- half-monolayer (2×1) phase of O in triply coordinated sites on Mo(110), Cl atom (bonded to 3 Mo of the surface) of the adsorbed product of the step HfCl4 → HfCl3* + Cl*, at a coverage of 0.89/nm²: r2SCAN ΔSCF on r2SCAN+rVV10 geometries (remark: its lab check passed, but had no case like this; the product may have lower forms) Cl 2p3/2 XPS peak position on a Fermi-referenced binding-energy scale calibrated with one measured line 198.94 eV
- O(2×2)/Ru(0001) surface with hcp-site O at 1/4 ML coverage, Cl atom (in a molecule with no bond to the surface; bonded to 2 F) of intact adsorbed ClF3, at a coverage of 0.99/nm²: RPBE ΔSCF on r2SCAN+rVV10 geometries (remark: its lab check passed, but had no case like this; partly dissociated, with a bond stretched by over 18%; at best metastable, as a reacted form is lower; a charge-transfer final state, so the main line may lie higher) Cl 2p3/2 XPS peak position on a Fermi-referenced binding-energy scale calibrated with one measured line 200.82 eV
- α-cristobalite SiO2(101) with 4.9 single silanols per nm², Cl atom (bonded to Al; accepting an H bond from O; one of 2 alike) of intact adsorbed AlCl3, coverage 0.61 per nm²: r2SCAN ΔSCF on r2SCAN+rVV10 geometries (remark: its lab check passed, but had no case like this) binding energy Eb of the chlorine 2p3/2 level with respect to the vacuum level of the surface without adsorbates (calibrated to one measured line) 205.03 eV
- amorphous InGaZnO4 with 6.9 OH groups/nm², Cl atom (in Cl4Ta; bonded to Ta, and to In of the surface) of reacted TaCl5 (split into Cl4Ta (on In and O) and Cl (on Ga)), at a coverage of 0.86/nm²: HSE06 ΔSCF on r2SCAN+rVV10 geometries (remark: its lab check passed, but had no case like this; one small patch, and a learned potential made the glass; the surface is metastable, as it has a lower form; other products may be lower) binding energy Eb of the chlorine 2p3/2 level with respect to the vacuum level of the surface without adsorbates (calibrated to one measured line) 203.46 eV